First-principles data

With r2SCAN ΔSCF on r2SCAN+rVV10 geometries, we obtain for a C atom (in C3H8ClOSi; bonded to 3 H and C) of the adsorbed product of the step O-Si(nPr)Cl2* + H2O → O-Si(nPr)Cl(OH)* + HCl (earlier: Si(nPr)Cl3 binds at O-H and loses Cl as HCl) on α-cristobalite SiO₂(101) slab with single (Q3) silanols at a coverage of 4.9 nm⁻² (coverage 0.61 per nm²) (remark: not checked against measurements; the product may have lower forms) a core-level C 1s binding-energy shift (relative to C bonded to 3 H and C in gaseous Si(nPr)Cl3) of -0.83 eV, an initial-state part of the C 1s shift (relative to C bonded to 3 H and C in gaseous Si(nPr)Cl3) of -0.17 eV and a final-state (screening) part of the C 1s shift (relative to C bonded to 3 H and C in gaseous Si(nPr)Cl3) of -0.66 eV.
With RPBE ΔSCF on r2SCAN+rVV10 geometries, we obtain for a C atom (in C6H12; bonded to H and 2 C, and to Ru of the surface; C-C 1.49 to 1.54 Å, C-surface Ru 2.17 Å) of reacted 3-hexyne (turned into C6H11 (with H from the slab, on H and Ru)) on 1 ML H(fcc)/Ru(0001) (coverage 0.99 per nm²) (remark: not checked against measurements; other products may be lower) a core-level C 1s binding-energy shift (relative to C bonded to 2 C in gaseous hexyne, after adding the adsorbate-free surface's work function) of -1.24 eV.